Task: estimate the PBEsol on HSE06 geometries result for the complex formed by a substitutional Fe impurity at the Ga site and a substitutional Sc impurity at the Ga site in wurtzite GaN (charge +1, spin 2, about C1 symmetry, nucleus: Ga with 4 N at 1.93 to 2.00 Å, 3.18 Å from the atom with the most spin) (remark: the isotropic part lacks core polarization).
Answer: isotropic hf interaction constant a of ⁶⁹Ga 17.0 MHz and b(⁶⁹Ga) (axial hf term, A∥ = a + 2b) 1.90 MHz